DFT results

* rhodochrosite (manganous carbonate), [0001] axis strained uniaxially by +1%: DFT-LDA electron effective mass m* 1.65 mₑ
* ordered Zr$_{0.25}$Ti$_{0.75}$O$_2$ (#6), [010] axis strained uniaxially by -1.2%: HSE calculated bandgap 4.21 eV
* Sc$_4$P$_3$Bi (#221), using the Y$_4$P$_3$Bi cell parameters: MACE-MPA-0 (machine-learned potential) G$_{VRH}$ 27.41 GPa, E$_{Hill}$ 64.13 GPa, C$_{11}$ 54.73 GPa, C$_{12}$ 21.18 GPa, C$_{44}$ 38.09 GPa, polycrystalline Poisson's ratio ν (Hill average) 0.170
* TiReS$_4$ (#164), at p = 2 GPa: HSE calculated bandgap 0.00 eV
* BaCrSe$_3$ (#221), using the BaMoSe$_3$ cell parameters: PBEsol+DMFT largest paramagnetic-state d-shell local moment at long times 3.182 μ_B, maximum equal-time d-shell moment 3.423 μ_B
* Ti$_7$Ge$_4$ (#166): GGA-PBEsol density of states within about 0.4 eV of the Fermi energy 0.951 states/eV per atom
* ScBi$_3$Sb$_2$Se$_9$ (#156): vdW-DF2 enthalpy of formation -0.54 eV atom⁻¹
* Ca$_2$LiIn$_3$Al$_4$ (#115): r²SCAN calculated bandgap 0.00 eV
* WSb$_2$ (#140): r²SCAN density of states within about 0.2 eV of the Fermi energy 0.622 states/eV per atom
* ordered WPbS$_{2.5}$Se$_{1.5}$ (#156): HSE density of states within about 0.4 eV of the Fermi energy 0.248 states/eV per atom
* La$_2$AgAs$_2$O (#12), [001] axis strained uniaxially by -0.8%: MACE-MPA-0+D3(BJ) (machine-learned potential) V/N 21.6 Å³ per atom
* ordered HgGe$_{0.5}$Si$_{0.5}$P$_2$ (#82): PET-OMat-S (machine-learned potential) bulk elastic modulus 69 GPa
* Ti$_2$BiSb$_3$ (#42): HSEsol calculated bandgap 0.00 eV
* MnLi$_2$SiTe$_4$ (#121), using the MgLi$_2$SiTe$_4$ cell parameters: GGA-PBEsol magnetization M 0.62 μ_B/atom
* MgGeSe$_3$ (#62): r²SCAN (remark: doubtful: the gap is so narrow that the bands may be crossed or inverted) calculated E$_g$ (direct) 0.104 eV
* pyrochlore bismuth tin oxide, -2% (110) biaxial strain: GGA-PBEsol electron effective mass m* 0.38 mₑ
* Ni$_2$Co$_4$Pd (#160): GGA-PBEsol calculated bandgap 0.00 eV
* Au$_3$Ni$_4$ (#12), ferromagnetic (010) sheets with alternating magnetization: GGA-PBEsol V/N 13.2 Å³ per atom
* TiSCl (#12): r2SCAN+rVV10 lowest ω$_{opt}$(Γ) (< 0 if imaginary) 132.6 cm-1
* Sc$_4$SbS$_2$ (#63), -1.5% (001) biaxial strain: HSE calculated bandgap 0.00 eV
* CrMnPt$_6$ (#123): PET-OMat-S (machine-learned potential) enthalpy of formation -0.31 eV atom⁻¹
* K$_2$CdSnI$_6$ (#146), +1% (0001) biaxial strain: MGGAC reciprocal of the direction-averaged inverse hole effective mass 0.843 mₑ
* SnPb$_4$S$_2$Te$_3$ (#107): PET-OMAD-S (machine-learned potential) enthalpy of formation -0.39 eV atom⁻¹
* Li$_2$MgY$_3$S$_6$ (#12), [001], [010] shear strain component = +1.5%: r²SCAN density of states within about 0.4 eV of the Fermi energy 0.228 states/eV per atom, E$_{strain}$ 0.522 meV per atom, shear stress τ 0.559 GPa